{"compound": "Y₃RhZn₂", "space_group": "Cmmm, no. 65", "method": "DFT (r2SCAN)", "electron phonon coupling lambda": 0.39, "three lowest branches share of lambda [%]": 18, "superconducting temperature [K]": 0.18, "superconducting temperature anisotropic [K]": 0.21, "superconducting temperature by McMillan's formula [K]": 0.21, "superconducting temperature by Allen and Dynes formula [K]": 0.21}
{"compound": "BaMnCuAs₂", "space_group": "I-4m2, no. 119", "method": "DFT (PBEsol)", "electron phonon coupling lambda (carriers by spin, minority)": 0.11, "transport electron phonon coupling (carriers by spin, minority)": 0.11}
{"compound": "La₂CuSb₄", "space_group": "P-4m2, no. 115", "method": "DFT (r2SCAN)", "electron phonon coupling lambda": 0.39, "three lowest branches share of lambda [%]": 24, "superconducting temperature [K]": 0.14, "superconducting temperature anisotropic [K]": 0.84, "superconducting temperature by McMillan's formula [K]": 0.17, "superconducting temperature by Allen and Dynes formula [K]": 0.17}
{"compound": "TiW", "space_group": "Amm2, no. 38", "method": "PBEsol with spin–orbit coupling", "electron phonon coupling lambda": 0.60, "three lowest branches share of lambda [%]": 16, "superconducting temperature [K]": 3.3, "superconducting temperature anisotropic [K]": 3.5, "superconducting temperature by McMillan's formula [K]": 3.7, "superconducting temperature by Allen and Dynes formula [K]": 3.8}
{"compound": "Fe₃Al", "space_group": "Immm, no. 71", "method": "DFT (PBEsol)", "electron phonon coupling lambda (carriers by spin, minority)": 0.74, "transport electron phonon coupling (carriers by spin, minority)": 0.74}
{"compound": "Ho₂Ni₂Pb", "space_group": "Cmmm, no. 65", "method": "DFT (r2SCAN)", "electron phonon coupling lambda": 0.40, "three lowest branches share of lambda [%]": 37, "superconducting temperature without 4f moments [K]": 0.19, "superconducting temperature anisotropic without 4f moments [K]": 0.24, "superconducting temperature by McMillan's formula without 4f moments [K]": 0.23, "superconducting temperature by Allen and Dynes formula without 4f moments [K]": 0.23}
{"compound": "Nd5Ir2", "space_group": "C2/c", "method": "DFT (r2SCAN)", "electron phonon coupling lambda": 0.76, "three lowest branches share of lambda [%]": 22, "superconducting temperature without 4f moments [K]": 2.5, "superconducting temperature anisotropic without 4f moments [K]": 2.5, "superconducting temperature by McMillan's formula without 4f moments [K]": 2.7, "superconducting temperature by Allen and Dynes formula without 4f moments [K]": 2.8}
{"compound": "TiOsP", "space_group": "P-62m, no. 189", "method": "PBEsol with spin–orbit coupling", "electron phonon coupling lambda": 1.21, "three lowest branches share of lambda [%]": 50, "superconducting temperature [K]": 12, "superconducting temperature anisotropic [K]": 13, "superconducting temperature by McMillan's formula [K]": 12, "superconducting temperature by Allen and Dynes formula [K]": 13, "measured": "superconducting temperature = 1.2 K (C22 (Fe2P type))"}
{"compound": "B2 TiRu", "method": "DFT (r2SCAN)", "electron phonon coupling lambda": 0.13, "three lowest branches share of lambda [%]": 41, "superconducting temperature [K]": 0.00, "superconducting temperature anisotropic [K]": 0.00, "Sommerfeld coefficient with phonon enhancement [mJ/(K² mol of formula units)]": 1.2, "states of both spins at Fermi level [per eV per atom]": 0.23, "measured": "superconducting temperature = 1.07 K (B2)"}
{"compound": "Y₂Pd₄P₃", "space_group": "I-4m2, no. 119", "method": "DFT (r2SCAN)", "electron phonon coupling lambda": 0.54, "three lowest branches share of lambda [%]": 48, "superconducting temperature [K]": 0.95, "superconducting temperature anisotropic [K]": 1.3, "superconducting temperature by McMillan's formula [K]": 1.2, "superconducting temperature by Allen and Dynes formula [K]": 1.2}
{"compound": "Li2IrIn", "space_group": "F-43m", "method": "PBEsol with spin–orbit coupling", "electron phonon coupling lambda": 0.27, "three lowest branches share of lambda [%]": 62, "superconducting temperature [K]": 0.00, "superconducting temperature anisotropic [K]": 0.00, "Sommerfeld coefficient with phonon enhancement [mJ/(K² mol of formula units)]": 4.0, "states of both spins at Fermi level [per eV per atom]": 0.33}
{"compound": "Pd₃B", "space_group": "Pnma, no. 62", "method": "DFT (r2SCAN)", "electron phonon coupling lambda": 0.28, "three lowest branches share of lambda [%]": 14, "superconducting temperature [K]": 0.00, "superconducting temperature anisotropic [K]": 0.00, "Sommerfeld coefficient with phonon enhancement [mJ/(K² mol of formula units)]": 4.2, "states of both spins at Fermi level [per eV per atom]": 0.35}
{"compound": "CrB-type ThPt", "method": "DFT (r2SCAN)", "electron phonon coupling lambda": 0.35, "three lowest branches share of lambda [%]": 49, "superconducting temperature [K]": 0.00, "superconducting temperature anisotropic [K]": 0.00, "Sommerfeld coefficient with phonon enhancement [mJ/(K² mol of formula units)]": 4.0, "states of both spins at Fermi level [per eV per atom]": 0.63, "measured": "superconducting temperature = 0.44 K (B_f)"}
{"compound": "LaRuSi", "space_group": "P4/nmm, no. 129", "method": "DFT (r2SCAN)", "electron phonon coupling lambda": 0.51, "three lowest branches share of lambda [%]": 42, "superconducting temperature [K]": 0.93, "superconducting temperature anisotropic [K]": 1.0, "superconducting temperature by McMillan's formula [K]": 1.1, "superconducting temperature by Allen and Dynes formula [K]": 1.2}
{"compound": "LaMg5Ag2", "space_group": "Immm", "method": "DFT (r2SCAN)", "electron phonon coupling lambda": 0.38, "three lowest branches share of lambda [%]": 35, "superconducting temperature [K]": 0.13, "superconducting temperature anisotropic [K]": 0.14, "superconducting temperature by McMillan's formula [K]": 0.16, "superconducting temperature by Allen and Dynes formula [K]": 0.16}
{"compound": "LaScNi₂Si₂", "space_group": "P-3m1, no. 164", "method": "DFT (r2SCAN)", "electron phonon coupling lambda": 0.39, "three lowest branches share of lambda [%]": 37, "superconducting temperature [K]": 0.25, "superconducting temperature anisotropic [K]": 0.31, "superconducting temperature by McMillan's formula [K]": 0.28, "superconducting temperature by Allen and Dynes formula [K]": 0.29}
{"compound": "IrSn₂", "space_group": "Fm-3m, no. 225", "method": "DFT (r2SCAN)", "electron phonon coupling lambda": 0.48, "three lowest branches share of lambda [%]": 50, "superconducting temperature [K]": 0.64, "superconducting temperature anisotropic [K]": 0.67, "superconducting temperature by McMillan's formula [K]": 0.75, "superconducting temperature by Allen and Dynes formula [K]": 0.76, "measured": "superconducting temperature = 0.78 K"}
{"compound": "CaLaPt₂", "space_group": "Amm2, no. 38", "method": "PBEsol with spin–orbit coupling", "electron phonon coupling lambda": 0.28, "three lowest branches share of lambda [%]": 35, "superconducting temperature [K]": 0.00, "superconducting temperature anisotropic [K]": 0.00, "Sommerfeld coefficient with phonon enhancement [mJ/(K² mol of formula units)]": 6.3, "states of both spins at Fermi level [per eV per atom]": 0.52}
{"compound": "ScNi2In", "space_group": "Fm-3m", "method": "DFT (r2SCAN)", "electron phonon coupling lambda": 0.33, "three lowest branches share of lambda [%]": 49, "superconducting temperature [K]": 0.00, "superconducting temperature anisotropic [K]": 0.00, "Sommerfeld coefficient with phonon enhancement [mJ/(K² mol of formula units)]": 7.3, "states of both spins at Fermi level [per eV per atom]": 0.58}
{"compound": "CaZn2", "space_group": "P63/mmc", "method": "DFT (r2SCAN)", "electron phonon coupling lambda": 0.42, "three lowest branches share of lambda [%]": 18, "superconducting temperature [K]": 0.34, "superconducting temperature anisotropic [K]": 0.37, "superconducting temperature by McMillan's formula [K]": 0.38, "superconducting temperature by Allen and Dynes formula [K]": 0.39}